First-principles data

| Formula | Space group | Functional | Formation enthalpy [eV atom⁻¹] |
|---|---|---|---|
| CrVS3 | R-3 | r²SCAN | -1.11 |